Simulation summary

When a (110) slab of TiAu4 (space group I4/m, no. 87) is calculated with r²SCAN, the work function φ is 4.98 eV.